rMS-RPBEl gives Ti4PtZn (space group P4/mmm) a N(E) within ~0.2 eV of E<sub>F</sub> of 0.676 states/eV per atom.
SevenNet-l3i5 (machine-learned potential) gives the Cl<sub>Br</sub> defect in cubic YbCsBr<sub>3</sub> (1-in-24 replacement) a ΔE<sub>sub</sub> of -0.39 eV.
PBEsol predicts that monoclinic intermetallic Nb<sub>11</sub>ReAl<sub>4</sub> (space group No. 9) (dopants on mutually distant sites) (remark: doubtful: the cell, or its vacuum, may be too small for this result) has an E<sub>int</sub> of the pair (< 0 for attraction) of -0.064 eV.
r2SCAN predicts that the Hf<sub>Y</sub> defect in orthorhombic yttrium nickel boride (YNi<sub>5</sub>B<sub>2</sub>) (space group No. 71) (1-in-4 replacement) has a lattice parameter a of 3.430 Å, a unit cell dimension b of 6.098 Å, a unit cell dimension c of 8.286 Å, a ⟨d⟩ from the doped site to its 18 NNs of 2.872 Å and a ΔV<sub>atom</sub>/V<sub>atom</sub> of -1.687 %.
PBEsol predicts that the tetragonal ordered Si<sub>0.5</sub>Sn<sub>0.5</sub>(001) surface (space group No. 95) (hydrogen-terminated film, 7.4 Å thick) has a CBM depth below vacuum of 3.67 eV.
vdW-DF3-opt2 predicts that the (010) surface plane of orthorhombic scandium aluminum nitride (Sc<sub>5</sub>AlN<sub>6</sub>) (space group No. 65) (film thickness 19.8 Å) (remark: doubtful: it includes the strain energy of another functional's geometry) has a surface energy γ of 1.38 J m⁻².
MGGAC predicts that the orthorhombic intermetallic SrAuIn(010) surface (space group No. 62) (film thickness 9.5 Å) has a WF of 3.42 eV.
HSE06 gives rhombohedral cesium bismuth telluride (Cs<sub>3</sub>BiTe<sub>3</sub>) (space group No. 160) a lattice parameter a of 12.57 Å, a unit cell dimension c of 7.812 Å, a calculated density of 4.619 g/cc, an avg. NN distance r<sub>NN</sub> of 3.266 Å and a mean separation ⟨d⟩ between bismuth and its 3 closest neighbors of 2.865 Å.
PBEsol predicts that the Co<sub>Ti</sub> (q = 0) defect in tetragonal intermetallic TiCo<sub>2</sub>Cu (space group No. 123) (supercell size: 32 atoms) has a N(E) within ~0.4 eV of E<sub>F</sub> of 0.810 states/eV per atom, a spin polarization around the Fermi energy of -62.00 %, a net spin magnetization integrated over the cell of 10.53 Bohr magnetons and a largest atomic spin magnetic moment of 1.986 Bohr magnetons.
LDA predicts that the V<sub>S</sub> (q = 0) defect (site 1 of 3) in monoclinic Hg<sub>3</sub>Cd<sub>3</sub>S<sub>5</sub>Te (space group No. 8) (supercell size: 36 atoms, reference: pure elements) (remark: doubtful: it includes the strain energy of another functional's geometry) has a formation energy of 2.00 eV.
PBEsol predicts that the Se<sub>i</sub> (q = 0) defect in rhombohedral lanthanum yttrium selenide (LaY<sub>4</sub>Se<sub>5</sub>) (space group No. 166) (supercell size: 30 atoms, reference: pure elements) has a formation energy of 1.52 eV.
HSE06 predicts that the trigonal ordered Sn<sub>0.5</sub>Ge<sub>0.25</sub>Si<sub>0.25</sub>(10-10) surface (space group No. 164) (hydrogen-terminated film, 14.6 Å thick) has a N(E) within ~0.2 eV of E<sub>F</sub> of 0.030 states/eV per atom.
PBEsol predicts that a (100)-oriented film of intermetallic LaAg<sub>4</sub>Al<sub>2</sub> (about 10 Å thick, orientation given in the ordered crystal's axes, with gold in place of the outermost silver) has a WF of 4.28 eV.
r2SCAN predicts that Pt2ZnGa2 (space group P-3m1) has a lattice parameter a of 4.224 Å and a unit cell dimension c of 5.227 Å.
PBEsol gives the (11-20) surface of SrPdSb (space group P63/mmc) (4.5 Å film) a N(E) within ~0.4 eV of E<sub>F</sub> of 0.757 states/eV per atom.
r2SCAN gives monoclinic Ga<sub>2</sub>Ni<sub>4</sub>ZrHf<sub>3</sub>Sb<sub>2</sub> (space group No. 5) (remark: doubtful) a m<sub>e</sub>* of 0.58 m_0.
r2SCAN predicts that the monoclinic ordered Ge<sub>0.8</sub>Si<sub>0.2</sub>(100) surface (space group No. 12) (hydrogen-terminated film, 5.7 Å thick) has a CBM depth below vacuum of 3.10 eV.
r2SCAN gives Ru6IrAg (space group P4/mmm) a N(E) within ~0.4 eV of E<sub>F</sub> of 1.133 states/eV per atom.
LDA predicts that monoclinic intermetallic MgAu<sub>8</sub>Al<sub>2</sub> (space group No. 12) (remark: doubtful: it includes the strain energy of another functional's geometry) has a ΔE<sub>f</sub> of -0.37 eV per atom.
PBEsol gives the Rh<sub>V</sub> defect in D022 vanadium trialuminide (1-in-9 replacement) a N(E) within ~0.4 eV of E<sub>F</sub> of 0.323 states/eV per atom.
r2SCAN predicts that the orthorhombic intermetallic VCr(010) surface (space group No. 65) (film thickness 8.3 Å) has a surface energy γ of 2.95 J m⁻².
MACE-MPA-0 (machine-learned potential) predicts that the Te<sub>Ti</sub> (q = 0) defect in rhombohedral titanium ditelluride (TiTe<sub>2</sub>) (space group No. 166) (36-atom simulation cell, Ti-rich chemical potentials) (remark: doubtful: it includes the strain energy of another functional's geometry) has a formation energy of 3.84 eV.
PBEsol predicts that the O<sub>P</sub> defect in rhombohedral calcium copper phosphide (CaCu<sub>4</sub>P<sub>2</sub>) (space group No. 166) (1-in-8 replacement) has a ΔE<sub>sub</sub> of -0.92 eV.
PBEsol predicts that the Ag<sub>Pd</sub> defect in rhombohedral intermetallic Sc<sub>4</sub>RhPd<sub>2</sub>Ga (space group No. 166) (1-in-8 replacement) has a N(E) within ~0.4 eV of E<sub>F</sub> of 0.640 states/eV per atom.
r2SCAN+rVV10 gives the O<sub>i</sub> (q = 0) defect in monoclinic HCrO<sub>2</sub> (space group No. 9) (supercell size: 32 atoms) a net spin magnetization integrated over the cell of 0.000 Bohr magnetons and a largest atomic spin magnetic moment of 2.538 Bohr magnetons.
HSE12 gives the (110) surface plane of monoclinic strontium zirconium oxide (SrZrO<sub>3</sub>) (space group No. 15) (film thickness 11.1 Å) a calculated smallest valence-to-conduction band gap at the same k-point of 4.003 eV.
PBEsol gives the (11-20) surface of CdInPSe (space group R3m) (6.3 Å film) an IP of 5.44 eV.
PBEsol predicts that cubic intermetallic CrIrAl<sub>2</sub> (space group No. 225) has an average volume per atom of 13.4 Å^3/atom.
r2SCAN gives a neutral Mo vacancy in B2 WMo (space group Pm-3m) (32-atom cell) an average outward movement of the atoms coordinating the defect site of -0.022 Å and a largest displacement of a host atom of 0.028 Å.
PBEsol predicts that Mn8N (space group Fm-3m) (remark: doubtful; without LO-TO splitting) has a highest optical phonon frequency at Γ of 649 cm-1.
HSE06 gives monoclinic In<sub>2</sub>AlPdRhPtZr<sub>3</sub> (space group No. 6) a ΔE<sub>f</sub> of -0.96 eV per atom.
r2SCAN+SOC predicts that tetragonal yttrium copper telluride (Y<sub>5</sub>CuTe<sub>4</sub>) (space group No. 87) has a N(E) within ~0.2 eV of E<sub>F</sub> of 0.373 states/eV per atom.